Simulation summary

r2SCAN+rVV10+SOC run on CsHF2 in R-3m finished: conduction-band effective mass = 0.58 m_e
DFT (r2SCAN) run on Br6CdCsGa in P312, trigonal finished: conduction-band effective mass = 0.77 m_e
r2SCAN+rVV10 run on ordered Sn0.4Ge0.6Se0.2Te0.8 in R3m, rhombohedral finished: conduction-band effective mass = 0.30 m_e
DFT-PBEsol run on GaGeNaS2Se2 in C2, monoclinic finished: conduction-band effective mass = 0.36 m_e
r2SCAN+D3(BJ) run on BrCl2I in P-1, triclinic finished: conduction-band effective mass = 0.60 m_e
DFT-PBEsol run on Ba2MgO6Te in Fm-3m, cubic finished: conduction-band effective mass = 0.34 m_e
r2SCAN+rVV10 run on ClCsF6 in R-3m, rhombohedral (remark: doubtful) finished: conduction-band effective mass = 2.18 m_e
DFT (r2SCAN) run on CsRbLi2ZrSe4 in P2 (remark: doubtful) finished: conduction-band effective mass = 1.30 m_e
hybrid DFT (HSE06) run on HfO8Si2Sn in Cmm2, orthorhombic finished: conduction-band effective mass = 0.38 m_e
DFT (r2SCAN) run on ordered K0.5Rb0.5GaF3 in P1, triclinic finished: conduction-band effective mass = 1.00 m_e
DFT (LDA) run on CsKP2O4 in C2 finished: conduction-band effective mass = 1.08 m_e
DFT (r2SCAN) run on LiSrRhF6 in P312 (remark: doubtful) finished: conduction-band effective mass = 6.39 m_e
DFT (r2SCAN) run on Mg2Pb3S3Se2 in R3m, rhombohedral finished: conduction-band effective mass = 0.31 m_e
DFT-PBEsol run on GeLiOsTa in F-43m, cubic finished: conduction-band effective mass = 0.36 m_e
HSE06+D3(BJ) run on AlZn3GaSe6 in R3m finished: conduction-band effective mass = 0.15 m_e
r2SCAN+D3(BJ) run on SrHOBr in P63mc finished: conduction-band effective mass = 0.36 m_e
HSE06+D3(BJ) run on S2Se4SnZr2 in C2, monoclinic finished: conduction-band effective mass = 0.38 m_e
DFT (r2SCAN) run on NiRuSn2V2 in I-42d, tetragonal finished: conduction-band effective mass = 1.22 m_e
mBJ run on LiPbCl3 in Pm finished: conduction-band effective mass = 1.14 m_e
WC run on ordered Mg0.5Cd0.5GeP1.5As0.5 in P1, triclinic finished: conduction-band effective mass = 0.10 m_e
DFT-PBEsol run on ordered CsRb0.5K0.5S in P-4m2, tetragonal finished: conduction-band effective mass = 0.34 m_e
TASK run on Na2Mg2PSb in P4mm finished: conduction-band effective mass = 0.46 m_e
DFT-PBEsol run on La2O8ScY in Cm, monoclinic (remark: doubtful) finished: conduction-band effective mass = 1.64 m_e
hybrid DFT (HSE06) run on Br3CsK2 in P-3m1, trigonal finished: conduction-band effective mass = 0.38 m_e